compound & space group & system & functional & remark & result \\
\hline
Si$_2$N$_2$O & Cmc2$_1$ & silicon–nitrogen divacancy & HSE06 & v_N–v_Si can rearrange into a lower defect & transition level above valence band (+2/+1) 0.39 eV; transition level below conduction band (+2/+1) 6.22 eV; transition level above valence band (+1/0) 0.95 eV; transition level below conduction band (+1/0) 5.65 eV \\
barytocalcite Ba$_{0.5}$Ca$_{0.5}$CO$_3$ & - & chlorine atom occupying an oxygen lattice site, site 2e at 0.64 0.25 0.51 & r²SCAN with HSE06 band edges & further charges may be stable & transition level above valence band (+1/0) 3.33 eV; transition level below conduction band (+1/0) 3.39 eV; transition level above valence band (0/-1) 3.58 eV; transition level below conduction band (0/-1) 3.14 eV \\